Computed values

Crystal, Symmetry, Method, Result
lanthanum carbide LaC, C2/m, r2SCAN, closest C–C contact distance 1.39 Å; first-neighbor distance r(La–C) 2.58 Å
F6 Ge2 Sr1, C2/c, r2SCAN, first-neighbor distance r(Ge–F) 1.85 Å; first-neighbor distance r(Sr–F) 2.47 Å
Ca3Zn2Si3, Cmcm, r2SCAN, closest Si–Si contact distance 2.34 Å; first-neighbor distance r(Zn–Si) 2.43 Å; first-neighbor distance r(Ca–Si) 2.96 Å
intermetallic Ca₂Ag₆In, P3̄m1, r2SCAN, closest Ag–Ag contact distance 2.79 Å; first-neighbor distance r(Ag–In) 2.80 Å; first-neighbor distance r(Ca–Ag) 3.20 Å
Sc3Au2Ga3, P-62m, r2SCAN, first-neighbor distance r(Sc–Au) 2.79 Å; first-neighbor distance r(Au–Ga) 2.81 Å
Br1 Cd1 Cl2 Tl1, Cmcm, r²SCAN+rVV10, first-neighbor distance r(Cd–Cl) 2.44 Å; first-neighbor distance r(Cd–Br) 2.94 Å; first-neighbor distance r(Tl–Cl) 3.17 Å
potassium thallium cobalt fluoride K₃TlCo₂F₉, P3̄m1, r²SCAN+U, first-neighbor distance r(Co–F) 1.99 Å; first-neighbor distance r(Tl–F) 2.36 Å; first-neighbor distance r(K–F) 2.82 Å
Ag6 Cl1 F5, C2/m, r2SCAN, first-neighbor distance r(Ag–F) 2.37 Å; first-neighbor distance r(Ag–Cl) 2.65 Å
C₁₃H₁₄O₂S₂, P1̄, r²SCAN+rVV10, first-neighbor distance r(C–H) 1.08 Å; first-neighbor distance r(C–O) 1.23 Å; closest C–C contact distance 1.37 Å; first-neighbor distance r(C–S) 1.74 Å
As1 Fe1 P1, Pmn2₁, r2SCAN, first-neighbor distance r(Fe–P) 2.23 Å; first-neighbor distance r(Fe–As) 2.37 Å
Br5 Cl1 Rb2 Re1, I4mm, r²SCAN+rVV10, first-neighbor distance r(Re–Cl) 2.37 Å; first-neighbor distance r(Re–Br) 2.51 Å; first-neighbor distance r(Rb–Br) 3.65 Å
intermetallic TiNi₉Zn₂, P4/mmm, r2SCAN, closest Ni–Ni contact distance 2.49 Å; first-neighbor distance r(Ni–Zn) 2.49 Å; first-neighbor distance r(Ti–Ni) 2.51 Å
PrYNBr3, C2/m, r²SCAN+rVV10, first-neighbor distance r(Y–N) 2.22 Å; first-neighbor distance r(Pr–N) 2.42 Å; first-neighbor distance r(Y–Br) 2.91 Å; first-neighbor distance r(Pr–Br) 3.01 Å
B2 Ho2 Na2 O10 Te1, P2₁/c, r2SCAN, first-neighbor distance r(B–O) 1.35 Å; first-neighbor distance r(Te–O) 1.90 Å; first-neighbor distance r(Ho–O) 2.18 Å; first-neighbor distance r(Na–O) 2.32 Å
intermetallic Y₃Ir₂In, P4/mmm, r2SCAN, first-neighbor distance r(Y–Ir) 2.93 Å; first-neighbor distance r(Y–In) 3.37 Å
titanium vanadium antimonide Ti₅VSb₂, P4̄m2, r2SCAN, closest Ti–Ti contact distance 2.55 Å; first-neighbor distance r(Ti–V) 2.61 Å; first-neighbor distance r(Ti–Sb) 2.88 Å
mercury indium tin bromide HgIn₂SnBr₄, C2/m, r²SCAN+rVV10, first-neighbor distance r(Sn–Br) 2.95 Å; first-neighbor distance r(In–Br) 3.11 Å; first-neighbor distance r(Hg–In) 3.21 Å
silver nickel palladium oxide Ag₃NiPd₃O₈, C2/m, r²SCAN+U, first-neighbor distance r(Pd–O) 2.02 Å; first-neighbor distance r(Ni–O) 2.05 Å; first-neighbor distance r(Ag–O) 2.37 Å
scandium plutonium oxide ScPuO₃, Pnma, r²SCAN+U, first-neighbor distance r(Sc–O) 2.09 Å; first-neighbor distance r(Pu–O) 2.33 Å
intermetallic ZrCu₃Zn, P2₁/m, r2SCAN, closest Cu–Cu contact distance 2.40 Å; first-neighbor distance r(Cu–Zn) 2.45 Å; first-neighbor distance r(Zr–Cu) 2.71 Å
intermetallic LaNiRu₂Ga₄, R3̄m, r2SCAN, first-neighbor distance r(Ni–Ga) 2.46 Å; first-neighbor distance r(Ru–Ga) 2.53 Å; first-neighbor distance r(La–Ga) 3.12 Å
As1 Ir1 Te1, P2₁/c, r2SCAN, first-neighbor distance r(Ir–As) 2.47 Å; first-neighbor distance r(Ir–Te) 2.63 Å
C₁₂H₂₁NO, P1̄, r²SCAN+rVV10, first-neighbor distance r(H–O) 0.97 Å; first-neighbor distance r(C–H) 1.09 Å; first-neighbor distance r(C–N) 1.15 Å; first-neighbor distance r(C–O) 1.43 Å; closest C–C contact distance 1.46 Å
Sc2Ir5GeSi2, P4/mbm, r2SCAN, first-neighbor distance r(Ir–Si) 2.39 Å; first-neighbor distance r(Sc–Si) 2.65 Å; first-neighbor distance r(Ir–Ge) 2.68 Å